{"compound": "gas-phase abstraction Ir(acac)(cod) + OH → Ir(CH3C(O)CHC(CH2)O)(cod) + H2O", "system": "acac: acetylacetonate, cod: 1,5-cyclooctadiene", "method": "ωB97X-D3(BJ)", "Hirshfeld charge on the Ir in the first product [e]": 0.20, "O-H distance (new bond in the second product) [Å]": 0.96, "O-H Mayer bond order (new bond in the second product)": 1.00, "Hirshfeld charge on the O in the second product [e]": -0.33}
{"compound": "gas-phase abstraction Ir(MeCp)(chd) + NH2 → Ir(cyclo[C(CH2)CHCHCHCH])(chd) + NH3", "system": "chd: 1,3-cyclohexadiene", "method": "ωB97X-D3(BJ)", "Hirshfeld charge on the Ir in the first product [e]": 0.16, "N-H distance (new bond in the second product) [Å]": 1.01, "N-H Mayer bond order (new bond in the second product)": 1.00, "Hirshfeld charge on the N in the second product [e]": -0.33}